compound; space group; system; method; remark; result
Ta2C (tantalum hemicarbide); P-3m1, trigonal; Pd diffusion via vacancies, substituting for Ta, as a complex with a vacant Ta site; PBEsol on r2SCAN geometries; the same calculation in r2SCAN missed its lab check; activation energy of diffusion at a fixed vacancy concentration 2.19 eV
elementary step SiH2I2* → SiHI2* + H* on tetragonal WSi2(112) (Si termination) with CH pre-adsorbed at 6.4 per nm²; -; simulation cell of 1.24 nm² in the surface plane; harmonic transition-state theory on rev-vdW-DF2; "this method missed its lab check on clean surfaces' barriers; the surface itself rearranges; the layer rearranges into a higher form than its reference, and a lower one may exist; the saddle is mainly another motion than the bond's breaking"; "log10 k_fwd (s⁻¹) at 200 °C 5.9; log10 k_fwd (s⁻¹) at 300 °C 7.0; log10 k_fwd (s⁻¹) at 400 °C 7.7; log10 of the backward rate constant in site⁻¹ s⁻¹ at 300 °C and unit coverages -0.8"
rutile germanium dioxide; P4_2/mnm, tetragonal; Hg-for-Ge substitution, spin-polarized, total moment 2 μB at charge state 0 and 1 μB at charge state -1; r²SCAN; "from an extrapolated curve; such barriers missed their lab check, and real ones can be far lower"; classical activation energy for electron capture at charge 0, from the CC diagram 0.15 eV
gas-phase oxidative addition of Cl2 to Ni(CO)3 to form NiCl2(CO)3; -; -; ωB97M-V//ωB97X-D3(BJ); this method missed its lab check on transition metals' reaction enthalpies; "heat of reaction ΔH at 298 K -195.6 kJ/mol; ΔG_rxn (100 °C, 1 bar) -157.6 kJ/mol; ΔG_rxn (200 °C, 1 bar) -146.5 kJ/mol; ΔG_rxn (300 °C, 1 bar) -135.5 kJ/mol; ΔG_rxn (400 °C, 1 bar) -124.5 kJ/mol"
CCH2CHCCCHCHC* + O* -> CCHCHCCCHCHC* + OH* on Ir (100); -; -; optB88-vdW//rev-vdW-DF2; not checked against measurements; ΔE_r (each adsorbed species calculated separately) -0.14 eV
Sn-O bond breaking by HCl(aq) in SnO2 modeled as a SnF3-OSn(OH)3 cluster; -; 3 extra explicit H2O, [preassociated etchant] = 1 M, via initial coordination of the entering group to the metal; PBE0-D3(BJ)/SMD//B3LYP-D4; "this method missed its lab check; the change with temperature is unreliable; the metal has fewer neighbors than in many solids, so may react far more easily than its film; the metal may hold too few waters; ωB97M-V's barriers on metals are below measured ones; forms with a further bridge, which can be much lower, were left out"; lg(k/s⁻¹) per bond from Eyring theory at 80 °C and c(preassociated etchant) = 1 mol/L 3.4
wurtzite ZnO; P63mc; Ag on Zn's site next to N on O's site, charge +2, C1 but nearly Cs symmetry, local vibrational mode: the only one, mainly a stretch of O-N; RPBE at r2SCAN's lattice; its lab check passed, but had no case like this; harmonic wavenumber 1339 cm-1
C:ZrO2 (antipolar Pbca, C on 1.56% of anion sites, compensating V_O on 1.56% of O sites); -; no external stress, supercell composition Zr32CO62; r2SCAN+rVV10; -; "Q_Bader(Zr), mean 2.67 e; Q_Bader(O), mean -1.35 e; Q_Bader(C), mean -1.88 e"
gaseous Pt(OAc)2; -; name: bis(acetato)platinum; binary-encounter-Bethe (BEB) theory on G0W0 levels//ωB97X-D3(BJ); not checked against measurements; "70 eV total electron ionisation (EI) cross-section 22.5 Å²; 100 eV total electron ionisation (EI) cross-section 22.5 Å²; 200 eV total electron ionisation (EI) cross-section 18.7 Å²; 500 eV total electron ionisation (EI) cross-section 11.5 Å²; 1000 eV total electron ionisation (EI) cross-section 7.06 Å²"
α-alumina; R-3c, rhombohedral; C-for-Al substitution complexed with an O vacancy, total magnetic moment 0 μB for q = +1 and 1 μB for q = 0, metastable configuration at q = 0; HSE06; "one charge is never the lowest (negative U); such barriers missed their lab check, and real ones can be far lower"; "Marcus electron-capture barrier, q = +1 0.45 eV; classical activation energy for hole capture at charge 0, from the CC diagram 1.70 eV; Marcus barrier height for hole trapping at the defect with charge 0 1.56 eV"
HfZrO4; Pc; W on Hf's site, polar orthorhombic phase, Hf and Zr in alternate (001) planes, charge +1, spin 1/2, about C1 symmetry, nucleus: Zr with 7 O at 2.03 to 2.28 Å, 3.49 Å from the atom with the most spin; r2SCAN on HSE06 geometries; "hardly checked against measurements for such a metal; the isotropic part lacks core polarization; in a test radical the isotropic part was over 25% off the all-electron value"; ⁹¹Zr anisotropic hyperfine coupling constant b (A∥ = a + 2b) -0.31 MHz
amorphous oxide with a metal composition of In:Ga:Zn = 10:1:1; -; "O atom (bonded to 3 In and 1 Ga; 3.47 Å from the defect) at interstitial H (charge -1; as H on metal; nearest metals In at 1.7 Å, Zn at 2.2 Å, Ga at 3.0 Å, In at 3.1 Å and In at 3.5 Å)"; r²SCAN; "such values missed their lab check; a learned potential made the glass; usually not the lowest form at this charge; includes a lasting rearrangement of the glass"; "nuclear quadrupole coupling constant C_Q of ¹⁷O -1.93 MHz; η_Q 0.81"